a-Ta3N5, reaction Ta-N + HBr → Ta-Br + H-N of one molecule with one Ta-N bond, at one 2.12 Å bond picked as typical, with the attacked Ta bonded to 6 N, and the leaving N to 4 Ta at angles of 88°, 99° and 171° to the bond; transition-state theory on r²SCAN+rVV10 (remark: not checked against measurements; a learned potential made the glass; other bonds change too; the search is unsure in glasses with a metal; leaves out any barrier to the bond's final parting; no tunnelling or back reaction); log10 of the rate constant in s⁻¹ (once the molecule is beside the bond, 400 °C): 11.4; log10 of the rate per bond in s⁻¹ (in equilibrium with the gas at 1 bar, 400 °C): -26.9; log10 of the rate constant in s⁻¹ (once the molecule is beside the bond, 900 °C): 12.2; log10 of the rate per bond in s⁻¹ (in equilibrium with the gas at 1 bar, 900 °C): -13.4
a-La2Si2O7, reaction La-O + CH3OH → La-OCH3 + H-O of one molecule with one La-O bond, at one 2.16 Å bond picked for a low transition state and for a low product, with the attacked La bonded to 6 O, and the leaving O to 3 La at angles of 127° and 138° to the bond; transition-state theory on r²SCAN+rVV10 (remark: not checked against measurements; a learned potential made the glass; other bonds change too; may be several orders of magnitude too high; the search is unsure in glasses with a metal; the attacked bond doesn't fully break; the starting state may be no true minimum; no tunnelling or back reaction); log10 of the rate constant in s⁻¹ (once the molecule is beside the bond, 25 °C): 0.9